Task: estimate the DFT-r2SCAN result for CdK<sub>2</sub>O<sub>2</sub> [No. 60].
Answer: mean onsite force constant of the potassium atoms 47 N/m, mean onsite force constant of the cadmium atoms 147 N/m and mean onsite force constant of the oxygen atoms 101 N/m

Task: estimate the DFT-r2SCAN result for MoTaBa<sub>2</sub>N<sub>5</sub> [No. 36].
Answer: mean onsite force constant of the barium atoms 107 N/m, mean onsite force constant of the tantalum atoms 435 N/m, mean onsite force constant of the molybdenum atoms 679 N/m and mean onsite force constant of the nitrogen atoms 230 N/m

Q: What does DFT-r2SCAN give for YSn2 [Cmcm]?
A: The mean onsite force constant of the yttrium atoms is 98 N/m and the mean onsite force constant of the tin atoms is 80 N/m.

Task: estimate the DFT-r2SCAN result for IrRhMg<sub>2</sub>O<sub>6</sub> [No. 146].
Answer: mean onsite force constant of the magnesium atoms 168 N/m, mean onsite force constant of the rhodium atoms 432 N/m, mean onsite force constant of the iridium atoms 603 N/m and mean onsite force constant of the oxygen atoms 219 N/m

Task: estimate the DFT-r2SCAN result for Ba<sub>2</sub>B<sub>2</sub>O<sub>5</sub> [No. 14].
Answer: mean onsite force constant of the barium atoms 105 N/m, mean onsite force constant of the boron atoms 605 N/m and mean onsite force constant of the oxygen atoms 311 N/m

Task: estimate the DFT-r2SCAN result for ScGaO3 [R-3].
Answer: mean onsite force constant of the scandium atoms 273 N/m, mean onsite force constant of the gallium atoms 254 N/m and mean onsite force constant of the oxygen atoms 208 N/m

Q: What does DFT-r2SCAN give for AlPtSr<sub>2</sub>O<sub>6</sub> [No. 2]?
A: The mean onsite force constant of the strontium atoms is 102 N/m, the mean onsite force constant of the platinum atoms is 749 N/m, the mean onsite force constant of the aluminum atoms is 209 N/m and the mean onsite force constant of the oxygen atoms is 193 N/m.

Q: What does r²SCAN+U give for MoTa<sub>2</sub>O<sub>6</sub> [No. 162]?
A: The mean onsite force constant of the tantalum atoms is 431 N/m, the mean onsite force constant of the molybdenum atoms is 294 N/m and the mean onsite force constant of the oxygen atoms is 218 N/m.

Task: estimate the DFT-r2SCAN result for PbCs [No. 142].
Answer: mean onsite force constant of the cesium atoms 17 N/m and mean onsite force constant of the lead atoms 62 N/m

Q: What does DFT-r2SCAN give for Sr3CaIr2O9 [P21/c]?
A: The mean onsite force constant of the strontium atoms is 91 N/m, the mean onsite force constant of the calcium atoms is 191 N/m, the mean onsite force constant of the iridium atoms is 643 N/m and the mean onsite force constant of the oxygen atoms is 179 N/m.

Q: What does DFT-r2SCAN give for ordered GaAs<sub>0.25</sub>P<sub>0.75</sub> [No. 215]?
A: The mean onsite force constant of the gallium atoms is 167 N/m, the mean onsite force constant of the arsenic atoms is 202 N/m and the mean onsite force constant of the phosphorus atoms is 198 N/m.

Task: estimate the DFT-r2SCAN result for Cu<sub>4</sub>O<sub>9</sub>P<sub>2</sub> [No. 62].
Answer: mean onsite force constant of the copper atoms 199 N/m, mean onsite force constant of the phosphorus atoms 948 N/m and mean onsite force constant of the oxygen atoms 327 N/m